{"formula": "CaFe2O4-type BaDy2S4", "case": "T = 600 K", "xc": "r²SCAN+rVV10", "frequency at which the normalised accumulated lattice thermal conductivity for 100 nm crystallites reaches 50% [cm-1]": 51, "frequency at which the normalised accumulated lattice thermal conductivity for 100 nm crystallites reaches 90% [cm-1]": 109}
{"formula": "YScGe2O7", "sg": "C2", "case": "T = 300 K", "xc": "r2SCAN", "frequency at which the normalised accumulated lattice thermal conductivity for 100 nm crystallites reaches 50% [cm-1]": 91, "frequency at which the normalised accumulated lattice thermal conductivity for 100 nm crystallites reaches 90% [cm-1]": 349}
{"formula": "iron(III) niobate (FeNbO4)", "sg": "C2/m", "case": "T = 600 K", "xc": "r²SCAN+U", "frequency at which the normalised accumulated lattice thermal conductivity for 100 nm crystallites reaches 50% [cm-1]": 91, "frequency at which the normalised accumulated lattice thermal conductivity for 100 nm crystallites reaches 90% [cm-1]": 384}
{"formula": "MgSiAsP", "sg": "Cc", "case": "at 600 K", "xc": "r2SCAN", "frequency at which the normalised accumulated lattice thermal conductivity for 100 nm crystallites reaches 50% [cm-1]": 74, "frequency at which the normalised accumulated lattice thermal conductivity for 100 nm crystallites reaches 90% [cm-1]": 171}
{"formula": "cadmium sulfate (CdSO4)", "sg": "Cmcm", "case": "T = 300 K", "xc": "r2SCAN", "frequency at which the normalised accumulated lattice thermal conductivity for 100 nm crystallites reaches 50% [cm-1]": 59, "frequency at which the normalised accumulated lattice thermal conductivity for 100 nm crystallites reaches 90% [cm-1]": 193}
{"formula": "MgSnF6", "sg": "R-3", "case": "at 300 K", "xc": "r2SCAN", "frequency at which the normalised accumulated lattice thermal conductivity for 100 nm crystallites reaches 50% [cm-1]": 76, "frequency at which the normalised accumulated lattice thermal conductivity for 100 nm crystallites reaches 90% [cm-1]": 217}
{"formula": "BeCN2", "sg": "I-4m2", "case": "T = 600 K", "xc": "r2SCAN", "frequency at which the normalised accumulated lattice thermal conductivity for 100 nm crystallites reaches 50% [cm-1]": 201, "frequency at which the normalised accumulated lattice thermal conductivity for 100 nm crystallites reaches 90% [cm-1]": 371}
{"formula": "Sr2NdTaO6", "sg": "P21/c", "case": "at 300 K", "xc": "r2SCAN", "frequency at which the normalised accumulated lattice thermal conductivity for 100 nm crystallites reaches 50% [cm-1]": 66, "frequency at which the normalised accumulated lattice thermal conductivity for 100 nm crystallites reaches 90% [cm-1]": 291}
{"formula": "niobium(III) oxide (Nb2O3)", "sg": "C2/c", "case": "T = 300 K", "xc": "r2SCAN", "frequency at which the normalised accumulated lattice thermal conductivity for 100 nm crystallites reaches 50% [cm-1]": 124, "frequency at which the normalised accumulated lattice thermal conductivity for 100 nm crystallites reaches 90% [cm-1]": 244}
{"formula": "CrSnSbO6", "sg": "P42nm", "case": "at 600 K", "xc": "r²SCAN+U", "frequency at which the normalised accumulated lattice thermal conductivity for 100 nm crystallites reaches 50% [cm-1]": 114, "frequency at which the normalised accumulated lattice thermal conductivity for 100 nm crystallites reaches 90% [cm-1]": 268}
{"formula": "CdZn4Te4Se", "sg": "Imm2", "case": "at 300 K", "xc": "r²SCAN+rVV10", "frequency at which the normalised accumulated lattice thermal conductivity for 100 nm crystallites reaches 50% [cm-1]": 46, "frequency at which the normalised accumulated lattice thermal conductivity for 100 nm crystallites reaches 90% [cm-1]": 96}
{"formula": "CuGaTeS", "sg": "Cc", "case": "at 600 K", "xc": "r2SCAN", "frequency at which the normalised accumulated lattice thermal conductivity for 100 nm crystallites reaches 50% [cm-1]": 45, "frequency at which the normalised accumulated lattice thermal conductivity for 100 nm crystallites reaches 90% [cm-1]": 87}